Crystal & Case & Method & Remark & Result \\
\hline
polar Pca2₁ ZrO$_{2}$ with anion-site N at 3.12% and charge-compensating O vacancies at 1.56% of the O sites & single-domain (111)-oriented film, 0% biaxial strain, Zr$_{32}$O$_{61}$N$_{2}$ supercell, axis 1 along the long axis, axis 3 along the polarization referenced to fluorite & PBEsol & not checked against measurements & piezoelectric constant d33,f of a clamped film (along its normal) -1.63 pm/V \\
Lu-doped wurtzite AlN with Lu on 8.33% of cation sites & (0001) film, -2% biaxial strain, one Al$_{44}$Lu$_{4}$N$_{48}$ SQS, single-domain & PBEsol & the same calculation in r2SCAN+rVV10 missed its lab check & piezoelectric constant d33,f of a clamped film (along its normal) 3.75 pm/V \\
HfO$_{2}$:Ce (Pca2₁, Ce on 6.25% of cation sites) & (001) film with ε$_{xx}$ = ε$_{yy}$ = -2% in the film plane, one quasirandom Hf$_{30}$Ce$_{2}$O$_{64}$ supercell, monodomain, index 1 for the long axis, index 3 for the polarization direction relative to fluorite & r2SCAN & not checked against measurements & piezoelectric constant d33,f of a clamped film (along its normal) -1.72 pm/V \\
polar orthorhombic ZrO$_{2}$ (space group 29) with cation-site Y at 6.25% and compensating O vacancies on 1.56% of the O sublattice & (001) film with ε$_{xx}$ = ε$_{yy}$ = +3% in the film plane, one quasirandom Zr$_{30}$Y$_{2}$O$_{63}$ supercell, monodomain, index 1 for the long axis, index 3 for the polarization direction relative to fluorite & PBEsol & not checked against measurements & piezoelectric constant d33,f of a clamped film (along its normal) -7.99 pm/V \\
wurtzite AlN with Sc on 27.1% of the cation sites & (0001) film at +1% biaxial strain, one quasi-random Al35Sc13N48 cell, single domain & LDA & not checked against measurements & piezoelectric constant d33,f of a clamped film (along its normal) 14.90 pm/V \\
Y-doped wurtzite Al$_{0.75}$Sc$_{0.25}$N with Y on 16.7% of cation sites & (0001) film, -2% biaxial strain, one Al$_{28}$Sc$_{12}$Y$_{8}$N$_{48}$ SQS, single-domain & r2SCAN & the same calculation in r2SCAN+rVV10 missed its lab check & piezoelectric constant d33,f of a clamped film (along its normal) 8.38 pm/V \\
polar orthorhombic ZrO$_{2}$ (space group 29) with cation-site Gd at 6.25% and compensating O vacancies on 1.56% of the O sublattice & (001) film with ε$_{xx}$ = ε$_{yy}$ = 0% in the film plane, one quasirandom Zr$_{30}$Gd$_{2}$O$_{63}$ supercell, monodomain, index 1 for the long axis, index 3 for the polarization direction relative to fluorite & r2SCAN & not checked against measurements & piezoelectric constant d33,f of a clamped film (along its normal) -2.76 pm/V \\
wurtzite AlN with In on 8.33% of the cation sites & (0001) film at +3% biaxial strain, one quasi-random Al44In4N48 cell, single domain & r2SCAN & the same calculation in r2SCAN+rVV10 missed its lab check & piezoelectric constant d33,f of a clamped film (along its normal) 6.86 pm/V \\
Hf$_{0.5}$Zr$_{0.5}$O$_{2}$:Si (Pca2₁, Si on 6.25% of cation sites) & (001) film with ε$_{xx}$ = ε$_{yy}$ = -3% in the film plane, one quasirandom Hf$_{15}$Zr$_{15}$Si$_{2}$O$_{64}$ supercell, monodomain, index 1 for the long axis, index 3 for the polarization direction relative to fluorite & r2SCAN & not checked against measurements; functionals disagree widely & piezoelectric constant d33,f of a clamped film (along its normal) 0.42 pm/V \\
polar orthorhombic (Pca21) Hf0.5Zr0.5O2 with Mg on 3.12% of the cation sites and compensating vacancies on 1.56% of the O sites & (111) film at -3% biaxial strain, one quasi-random Zr16Hf15MgO63 cell, single domain, axis 1 the long one and 3 along the polarization as counted from fluorite & r2SCAN+rVV10 & not checked against measurements & piezoelectric constant d33,f of a clamped film (along its normal) -4.34 pm/V \\
polar orthorhombic (Pca21) HfO$_{2}$ & (011) layer strained biaxially by -1%, no domain walls, long axis as 1 and polarization direction as 3, fluorite taken as the nonpolar reference & PBEsol & not checked against measurements & piezoelectric constant d33,f of a clamped film (along its normal) -0.86 pm/V \\
polar orthorhombic (Pca21) Hf0.5Zr0.5O2 with Sn on 18.8% of the cation sites & stress-free, one quasi-random Hf13Zr13Sn6O64 cell, single domain, axis 1 the long one and 3 along the polarization as counted from fluorite & HSE06 & not checked against measurements & piezoelectric constant d33,f of a clamped film (along c) -8.32 pm/V \\
polar orthorhombic Hf$_{0.5}$Zr$_{0.5}$O$_{2}$ (space group 29) with cation-site Ba at 6.25% and compensating O vacancies on 3.12% of the O sublattice & (001) film with ε$_{xx}$ = ε$_{yy}$ = +2% in the film plane, one quasirandom Hf$_{15}$Zr$_{15}$Ba$_{2}$O$_{62}$ supercell, monodomain, index 1 for the long axis, index 3 for the polarization direction relative to fluorite & r2SCAN+rVV10 & not checked against measurements & piezoelectric constant d33,f of a clamped film (along its normal) -7.33 pm/V \\
Ca/Ti co-substituted wurtzite AlN with cation-site fractions of 8.33% Ca and 8.33% Ti & (0001) film, -1% biaxial strain, one Al$_{40}$Ca$_{4}$Ti$_{4}$N$_{48}$ SQS, single-domain & LDA & the same calculation in r2SCAN+rVV10 missed its lab check & piezoelectric constant d33,f of a clamped film (along its normal) 5.25 pm/V \\
polar orthorhombic (Pca21) ZrO2 with Zn on 3.12% of the cation sites and compensating vacancies on 1.56% of the O sites & (001) film at -2% biaxial strain, one quasi-random Zr31ZnO63 cell, single domain, axis 1 the long one and 3 along the polarization as counted from fluorite & r2SCAN & not checked against measurements; functionals disagree widely & piezoelectric constant d33,f of a clamped film (along its normal) -1.72 pm/V \\
Mg/Hf co-substituted wurtzite AlN with cation-site fractions of 8.33% Mg and 8.33% Hf & (0001) film, -2% biaxial strain, one Al$_{40}$Mg$_{4}$Hf$_{4}$N$_{48}$ SQS, single-domain & r2SCAN+rVV10 & this method missed its lab check & piezoelectric constant d33,f of a clamped film (along its normal) 4.11 pm/V \\